Within rev-vdW-DF2, Au$_{2}$GeSe$_{3}$ (Cmc2$_{1}$, orthorhombic) is found to have a volume of 25.6 Å³ per atom.

Pt3CuSn6 (R-3m) was studied in r2SCAN, where its volume equals 21.5 Å³ per atom.